Formula & Symmetry & Theory & Remark & Formation energy from the elements [eV per atom] \\
\hline
Mg6Pb2Se4Te3S & Fmm2, #42 & DFT-PBEsol & - & -0.83 \\
Zr3PO & R-3 & SevenNet-0 (machine-learned potential) & - & -1.51 \\
NiCoFeMn & Pmmm, #47 & MS2 & doubtful: it includes the strain energy of another functional's geometry & 0.01 \\
Cu2ZrSi & P6_3/mmc, #194 & DFT-PBEsol & - & -0.43 \\